Calculations on the point defect C(N) in hexagonal antiperovskite Ba3SbN with r2SCAN+rVV10 with HSE06 band edges yield a (0/-) acceptor level above the valence band of 0.85 eV and a (0/-) acceptor level below the conduction band of 0.58 eV. Calculations on the Si(Hf)–N(O) center in baddeleyite-type HfO2 with PBE0 yield an Eb for (N(O)-Si(Hf))[2+] formed from N(O)[2+] + Si(Hf)[0] (positive if bound) of 1.88 eV and an Eb for (N(O)-Si(Hf))[-] formed from N(O)[-] + Si(Hf)[0] (positive if bound) of 0.51 eV. Calculations on the Ca(Y)–Al(Y) center in C-type Y2O3 with PBE0 yield an Eb for (Al(Y)-Ca(Y))[0] formed from Al(Y)[+] + Ca(Y)[-] (positive if bound) of 0.51 eV and an Eb for (Al(Y)-Ca(Y))[-] formed from Al(Y)[0] + Ca(Y)[-] (positive if bound) of 0.11 eV. Calculations on a neutral Na vacancy in Na4PuO4(OH)3·2H2O in P-1 (site 2i at 0.45 0.16 0.92, Na-rich) with r²SCAN yield an energy of formation with atoms fixed at their unrelaxed positions of 5.40 eV.